YScTe2 (No. 51); r2SCAN meta-GGA; net spin moment 0.00 μB per atom